crystal  space group  functional  result
GaCrSe3  Pnma  HSE06  computed lowest direct bandgap 1.97 eV
Mn2PdPt3  Pmc2_1  r2SCAN  total magnetic moment per atom 0.00 μB/atom